DFT results

Within LDA, spinel cadmium indate is found to have a theoretical widest gap near the Fermi level of 1.056 eV and a theoretical gap between filled and empty levels of 1.056 eV.
Pb₇S₃Se₄ (Cm) was studied in DD-RSH-CAM, where its theoretical widest gap near the Fermi level equals 0.549 eV and its theoretical gap between filled and empty levels equals 0.549 eV.
Within r²SCAN, a neutral missing oxygen atom (next to 1 Cd and 3 Mg) in ordered Mg₀.₂₅Cd₀.₂₅Zn₀.₅O (R3m) (periodic cell with 32 atoms) is found to have a theoretical widest gap near the Fermi level of 1.465 eV and a theoretical gap between filled and empty levels of 1.465 eV.
Within HSE, CaBiO₃ (C2/c) is found to have a theoretical widest gap near the Fermi level of 1.863 eV and a theoretical gap between filled and empty levels of 1.863 eV.